AgLaF4 in P4/mmm by r2SCAN+D3(BJ)-ATM → ε∞ (isotropic average) 2.622, static refractive index n(0) averaged over directions 1.619, birefringence n∥ − n⊥ relative to the optic axis -0.019
Ba3Sc2S6 in I4/mmm, on the lattice of Ba3Lu2S6 by r2SCAN+D3(BJ) → static dielectric constant κ 20.1
Ni4RhCoLu6 in I4/mmm by PBEsol+DMFT → maximum dynamically screened moment of a d shell in the paramagnetic state 0.454 Bohr magnetons, largest unscreened (instantaneous) d-shell local moment 1.479 Bohr magnetons, mass enhancement m*/m 1.314
Ga2InAuBa in Imm2 by LDA → enthalpy of formation -0.57 eV/atom